According to RPBE//rev-vdW-DF2, SiFCH₃* → SiCH₃* + F* on the Si-terminated TaSi₂(101̄2) surface (remark: the surface itself rearranges) has an activation energy (E_a) relative to the adsorbed reactant state of 0.45 eV.

According to DFT (PBEsol), the band of the twist of SiH2 bonded to two Ge (one mode per cell) at the reacting site after the step SiH2(g) → SiH2* (at the two atoms of one dimer (bare Ge and bare Ge)) on bare silicon (001) surface with a 2×1 reconstruction (2.4 nm² cell) (remark: not checked against measurements; the product may have lower forms) has an integrated IR absorption intensity per cell, polarised along the surface normal of 0.0 km/mol.

According to r2SCAN meta-GGA, wurtzite GaN co-doped with Mg (16.7% of cation sites) and Zr (16.7% of cation sites) ((0001) film at +2% biaxial strain, one quasi-random Ga32Mg8Zr8N48 cell, single domain) (remark: not checked against measurements) has an elastic stiffness coefficient c11 (Voigt notation) of 259 GPa, an elastic stiffness coefficient c12 (Voigt notation) of 110 GPa, an elastic stiffness coefficient c13 (Voigt notation) of 101 GPa, an elastic stiffness coefficient c33 (Voigt notation) of 206 GPa and an elastic stiffness coefficient c44 (Voigt notation) of 85 GPa.

At the r2SCAN meta-GGA level, an O atom (bonded to 4 In; 3.58 Å from the defect) at an O vacancy holding one H (charge -1; as H on metal; the missing O was bonded to 3 In; nearest metals In at 2.1 Å, In at 2.1 Å, In at 2.2 Å, Ga at 3.3 Å and In at 3.3 Å) in amorphous 2:1:2 indium-gallium-zinc oxide (remark: not checked against measurements; a learned potential made the glass; metals trap two of the electrons, and in HSE06 such forms are almost never as stable as charge +1; without the cell's charged background, about 0.2 eV higher per unit of positive charge; with the core hole its sign may differ) shows an initial-state O 1s core-level shift (CLS) from the mean O binding energy in the defect-free film of -0.24 eV and an initial-state chemical shift of the O 1s XPS binding energy from the same atom's defect-free value of -0.42 eV.

According to PBEsol ΔSCF on r2SCAN+rVV10 geometries, an Al atom (bonded to Cl) of gaseous aluminium monochloride (AlCl) (isolated molecule) (remark: its lab check passed, but lacked some of these elements) has a ΔBE(Al 2p3/2) vs. gas-phase AlCl₃ (reference Al bonded to 3 Cl) of -0.46 eV.

At the HISS level, V_Hf in hafnon (HfSiO₄) (net spin 1 μB at charge -3 and 0 μB at charge -4) (remark: one charge is never the lowest (negative U); such values missed their lab check) shows a lattice relaxation energy in charge state -3, starting from the relaxed structure of charge state -4 of 1.46 eV, a Huang–Rhys factor in charge state -3, starting from the geometry of charge state -4 of 34, an effective vibrational energy ħΩ of the charge -3 state along the -3/-4 configuration coordinate of 37 meV, a lattice relaxation energy in charge state -4, starting from the relaxed structure of charge state -3 of 1.71 eV, a Huang–Rhys factor in charge state -4, starting from the geometry of charge state -3 of 35 and an effective vibrational energy ħΩ of the charge -4 state along the -3/-4 configuration coordinate of 45 meV.

At the TASK on r2SCAN geometries level, Zr-substituted In₂O₃ (Ia-3, 3.12% of In atoms replaced, dopant density 9.5×10²⁰ cm⁻³) (periodic array of neutral dopants, site beside 6 O, at the undoped r2SCAN lattice, site symmetry 2, no spin-orbit coupling) (remark: the same calculation in HSE06 missed its lab check; another form is close in energy, and other methods may prefer it) shows an E_F − E_V of 3.817 eV, a blue shift of the absorption edge of 1.162 eV, an electron optical effective mass of 0.405 m0 and a ħω_p of 1.80 eV.

According to r2SCAN+rVV10, the etch step *ZrF4 + HF(g) → *ZrF4-F + H (on 1 O) (HF splitting its H-F bond) on fluorinated monoclinic ZrO2(-111), with 18.0 F per nm² (at a site with one Zr that starts bonded to O at 1.97, O at 1.99, O at 2.24, F at 2.02, F at 2.07, F at 2.16 and F at 2.36 Å, 1.33 nm² cell) (remark: the surface is metastable, as it has a lower form; charges from the smooth valence density) has a Bader charge Q_B (reacting Zr, TS) of 2.80 e, a Bader charge Q_B (reacting O, TS) of -1.36 e, a Bader charge Q_B (reacting F, TS) of -0.69 e and a Bader charge Q_B (reacting H, TS) of 0.70 e.